DFT results

PBE+rVV10L run on monoclinic SnSSe [Cm], nanosheet, 1 ML (remark: doubtful) finished: electron effective mass = 0.34 m_0